Calculated properties

Crystal, System, Functional, Remark, Result
"the aqueous cleavage of the Si-Si bond of Si(OH)F-Si on an edge of a ten-atom cage cut from silicon and capped with H, as on a (100) face (a cluster model of silicon) by acid hydrolysis with H3O⁺", "3 further explicit waters, etchant at 1 mol/L, associative path", ωB97M-V/SMD//B3LYP-D4, "this method missed its lab check; probably too high, as the hydronium must stay beside the bond", "electronic energy of INT3 with respect to the isolated reactants, scissile bond broken and a new group attached to the central atom 41.0 kJ/mol; 2-H-transfer TS4 electronic energy relative to the reactant asymptote 48.2 kJ/mol; electronic energy of the product complex relative to the isolated reactants -112.7 kJ/mol"
the aqueous cleavage of the Si-O bond of Si(OSiH3)F2-OSiH3 (a cluster model of SiO2) by water (helped by H3PO4), "3 further explicit waters, etchant at 1 mol/L, associative path", ωB97M-V/SMD//B3LYP-D4, this method missed its lab check, electronic energy of INT3 (adduct) relative to the separated reactants -20.3 kJ/mol
aqueous-phase Si–Ge bond scission in the SiGe cluster model Si(GeH3)(OH)2-GeH3 by HF in the presence of HCl, "with 3 extra water molecules treated explicitly, 1 mol L⁻¹ preassembled etchant, via an associative pathway", ωB97M-V/SMD//B3LYP-D4, this method missed its lab check, "electronic energy of INT3 with respect to the isolated reactants, scissile bond broken and a new group attached to the central atom -14.5 kJ/mol; 2-H-transfer TS4 electronic energy relative to the reactant asymptote -8.1 kJ/mol"
"aqueous-phase Ge–O hydrolysis of Ge(OH)F2-OSiH3, a cluster mimicking the oxide on SiGe, with H3O⁺ as the acid", "3 extra explicit H2O, [etchant] = 1 M, associative pathway", ωB97M-V/SMD//B3LYP-D4, "this method missed its lab check; probably too high, as the hydronium must stay beside the bond", electronic energy of INT3 (adduct) relative to the separated reactants -41.1 kJ/mol; electronic energy change from the isolated reactants to the fourth TS (cleavage of the germanium–oxygen bond) -23.2 kJ/mol; electronic energy of the product complex relative to the isolated reactants -42.0 kJ/mol
the aqueous cleavage of the Si-N bond of Si(NH2)2(OH)-NHSiH3 (a cluster model of silicon nitride) by HF, "2 further explicit waters, etchant at 1 mol/L, associative path", ωB97M-V/SMD//B3LYP-D4, this method missed its lab check, electronic energy of INT3 (adduct) relative to the separated reactants -118.1 kJ/mol; electronic energy of the fourth transition state relative to the separated reactants (Si-F forms) -75.8 kJ/mol; electronic energy of INT4 (adduct) relative to the separated reactants -138.9 kJ/mol; fifth transition-state electronic energy relative to separated reactants (H-transfer step) -94.2 kJ/mol; ΔE_elec of the adduct Int5 relative to infinitely separated reactants -94.7 kJ/mol; electronic energy of the sixth transition state relative to the separated reactants (H transfer) -88.2 kJ/mol
aqueous cleavage of the Si-As bond of SiH2(OH)-AsH2 (a cluster model of arsenic-doped silicon) by HF with H3O⁺, "with 3 extra water molecules treated explicitly, 1 mol L⁻¹ preassembled etchant, via an associative pathway", ωB97M-V/SMD//B3LYP-D4, this method missed its lab check, electronic energy of INT3 (adduct) relative to the separated reactants -30.0 kJ/mol; electronic energy change from the isolated reactants to the fourth TS (cleavage of the silicon–arsenic bond) -30.5 kJ/mol; electronic energy of the product complex relative to the isolated reactants -119.7 kJ/mol